First-principles data

r²SCAN gives Ag on Al's site in Ni2Al3 in P-3m1 (the lowest of the inequivalent sites, rich limits set by the pure elements or spontaneous vacancies, ignoring other compounds) (remark: not checked against measurements) a solution energy of Ag under Ni-rich conditions, relative to bulk Ag of 0.80 eV and a solution energy of Ag under Al-rich conditions, relative to bulk Ag of 1.87 eV.
r2SCAN+rVV10 on rescaled r2SCAN geometries predicts that interstitial Ar in Ta2N in P-31m (most stable site, Ar taken from Ar gas) (remark: not checked against measurements; the lowest interstitial has a host atom off its site, which may take a high barrier to reach; in the undisturbed crystal it would dissolve less, bind to vacancies more strongly and perhaps move faster) has a heat of solution without zero-point correction of 11.65 eV and a ΔE_sol (with r2SCAN ZPE correction) of 11.70 eV.
optB86b-vdW on r2SCAN geometries predicts that Ta-site Cd in N5 Ta4 in I4/m (remark: not checked against measurements) has a dissolution energy of Cd with elemental bulk Cd and Ta as reference states of 4.97 eV.
RPBE on r2SCAN geometries predicts that B-site Al in B2 Hf1 in P6/mmm (Δμi ≤ 0 and vacancy E_f ≥ 0 as the only bounds on the rich limits, no limits from other compounds) (remark: not checked against measurements; may not be converged with the cell's size) has a solution energy of Al under Hf-rich conditions, relative to bulk Al of 2.28 eV and a solution energy of Al under B-rich conditions, relative to bulk Al of 3.75 eV.